Calculated properties

Cs6Li9S2Br13 (Cm, no. 8) (short dopant–dopant distance) was studied in SevenNet-l3i5 (machine-learned potential), where its pair interaction energy E_int (negative values indicate attraction) equals -1.327 eV. The (100) surface of Ba2Fe2OSe2F2 (I4/mmm) (8.2 Å film) was studied in DFT-HSE06, where its calculated VBM–CBM gap equals 0.00 eV.